DFT results

Formula  Case  Functional  Remark  Result
acetylacetone (enol) adsorbed on GaN(10-10), with one NH2 on each top Ga and one H on each top N  coverage 1.01 per nm², reacted: split into C5H7O2 (unbound) and H (on N), 1 O-H bond opened  rev-vdW-DF2//r2SCAN+rVV10  not checked against measurements; other products may be lower  reactive adsorption energy relative to the gas-phase molecule (negative = exothermic) -1.10 eV
Al(C2H5)3* → Al(C2H5)2* + C2H5* on the Al/Co-terminated CoAl(110) surface with 14.3 preadsorbed Al atoms/nm²  in-plane cell area 0.91 nm²  harmonic transition-state theory on RPBE//rev-vdW-DF2  an adsorbed state may be short-lived; it may split as it lands; the saddle has no imaginary mode on a rigid slab; may be too fast, as any rise to the separated fragments isn't counted  log10 of the forward rate constant in s⁻¹ at 200 °C 12.9; log10 of the forward rate constant in s⁻¹ at 300 °C 12.8; log10 of the forward rate constant in s⁻¹ at 400 °C 12.8
OH-terminated m-ZrO2(-111) (4.5 bridging OH nm⁻²)  N atom (in C7H10NZr; bonded to 2 C and Zr, and to Zr of the surface) of the adsorbed product of the step O-Zr(C5H5)(NMe2)2* → O-Zr(C5H5)(NMeCH2)* + HNMe2 (earlier: ZrCp(NMe2)3 binds at O-H and loses NMe2 as HNMe2), surface coverage 0.75 nm⁻²  r2SCAN+rVV10  the product may have lower forms  bond distance R(N–C) 1.46 Å; bond distance R(N–Zr) 2.20 Å; r(N_ads–Zr_surf) 2.29 Å; z − z(top heavy atom of the adsorbate-free surface) 1.1 Å
amorphous ternary oxide containing indium and zinc in a mole ratio of 5 to 1  In atom (bonded to 5 O at 2.07 to 2.23 Å), pristine, quenched model 4  HSE06 on r2SCAN geometries  such values missed their lab check, which had only other elements; a learned potential made the glass  ¹¹⁵In quadrupolar coupling constant C_Q -148 MHz
α-cristobalite SiO2(101) slab bearing 4.9 single silanols (≡Si-OH) per square nanometer of surface  band of the O-C stretch of CH3 bonded to O (2 modes per cell) at the reacting site after the step O-H* + Si(nPr)(OMe)3 → O-Si(nPr)(OMe)2* + MeOH, in-plane cell area of 1.6 nm²  PBEsol  not checked against measurements; the product may have lower forms  infrared intensity per cell for polarization perpendicular to the surface 190 km/mol
amorphous ternary oxide containing indium and zinc in a mole ratio of 1 to 5  O atom (neighbours Zn at 2.00 Å (which has 5 O), Zn at 2.02 Å (5 O), Zn at 2.06 Å (4 O), Zn at 2.17 Å (5 O), In at 2.17 Å (6 O)), defect-free, melt-quenched sample 3, broadened by 1 eV, energy scale aligned to the experimental peak of ZnO  r2SCAN with a full core hole  such values missed their lab check; a learned potential made the glass  oxygen K-edge XAS onset (0.25 Mb cross-section threshold) 532.07 eV; center of gravity of the O K-edge absorption from 528 to 548 eV 538.83 eV; E_peak (O K-edge XAS, peak 1 of 2) 533.9 eV; E_peak (O K-edge XAS, 2nd of 2 peaks) 539.3 eV
InAlP2 (P-4m2) with 3.12% of the P sites occupied by Te (6.8×10²⁰ cm⁻³)  neutral dopants arranged periodically in an ordered alloy, fixed undoped r2SCAN cell, without spin-orbit interaction  LAK on r2SCAN geometries  not checked against measurements; the sampled k-points may miss some valleys  penetration of the Fermi level into the conduction band of the impurity-free host with as many electrons in a uniform positive background 0.247 eV
bare Ta(110) surface  ordered monolayer of the phosphonic acid C11H26NO3P (R-PO(OH)2 → RPO3H* + ½ H2, R = 11-aminoundecyl), packing density 4.35 molecules/nm², 1 per supercell  rev-vdW-DF2  this kind of calculation missed its lab check; such changes were mostly too negative  coating-induced work function change -2.02 eV